gas-phase dissociative ionization e⁻ + Rh(MeCp)(C4H6) → Rh(MeCp) + 1,3-C4H6⁺ + 2 e⁻, ligand: butadiene by B2GP-PLYP-D3(BJ)//ωB97X-D3(BJ) (remark: not checked against measurements) => 0 K thermochemical limit for the reaction 12.65 eV
Ni in Fm-3m, no. 225, interstitial O (O_i) diffusion, ferromagnetic by PBEsol + harmonic transition-state theory on rescaled RPBE geometries and vibrations (remark: the same calculation in RPBE missed its lab check on diffusivities) => log₁₀ D (D in m²/s) at 100 °C -17.3, log₁₀ D (D in m²/s) at 400 °C -12.4, log₁₀ D (D in m²/s) at 800 °C -10.2, activation energy for diffusion from the Arrhenius slope at 400 °C 0.81 eV, log₁₀[D₀/(m² s⁻¹)] at 400 °C -6.4
second transition state of water attack on the SiGe model cluster GeH(GeH3)2-SiH3 in aqueous solution (Ge–Si cleavage pathway), 3 further explicit waters, in pure water, direct path with no adduct; at this point: 2 H transfers by B3LYP-D4/C-PCM => germanium–silicon separation along the bond to the leaving group 4.800 angstrom, imaginary frequency magnitude 804 cm-1
AlN in P6_3mc, no. 186, wurtzite structure, under a constant hydrostatic pressure of 8 GPa, in shear on (0001) along [1-100], other stresses relaxed, stress and strain counted from the hydrostatic state by RPBE (remark: not checked against measurements) => ideal shear strength (first maximum of the true stress) 18.6 GPa, engineering shear strain γ at the ideal shear strength 28 %
monoclinic HfO2 in P2_1/c, no. 14, substitutional Co on the Hf site, charge +1, spin 1, about C1 symmetry, nucleus: Hf with 7 O at 2.03 to 2.37 Å, 4.1 Å from the atom with the most spin by HSE06 hybrid DFT (remark: hardly checked against measurements for such a metal; a lower, rearranged state exists; the ground state is unsure; the isotropic part lacks core polarization) => ¹⁷⁷Hf HFC principal value Aii (lowest in magnitude) -5.27 MHz, ¹⁷⁷Hf principal hyperfine coupling constant (middle by magnitude) -5.57 MHz, hafnium-177 hyperfine interaction tensor eigenvalue farthest from zero -6.51 MHz
bare Si(100), with buckled dimers (p(2×2)), band of the symmetric C-H stretch of CH3 bonded to N (the higher in wavenumber of 2 such; one mode per cell) at the reacting site after the step Hf(NEtMe)4 → Hf(NEtMe)3* + NEtMe*, 1.2 nm² cell by DFT (PBEsol) (remark: not checked against measurements; the product may have lower forms; rough, from few k-points) => total in-plane IR intensity per cell (both components added) 73 km/mol
Mo (110), bare, reaction MoOCl4 → MoOCl3* + Cl* at a full inhibitor layer of (dimethylamino)trimethylsilane (bound by SiMe3(NMe2) → SiC5H14N* + ½ H2; 2.0 per nm²), less one molecule per cell,, 1.54 nm² cell, gas at 10 Pa by transition-state theory on rev-vdW-DF2//r2SCAN+rVV10 (remark: not checked against measurements; an upper limit; with estimated vibrations) => log10 of the reactive sticking coefficient at 400 °C 0.0
HCOOH* on Cu(111) by rev-vdW-DF2 => ZPE change on adsorption 0.01 eV, Bader net charge Q_ads -0.05 e, ΔΦ (after minus before adsorption) at one adsorbate per 0.9 nm² -0.64 eV, ω_max of the adsorbate (harmonic) 3028 cm-1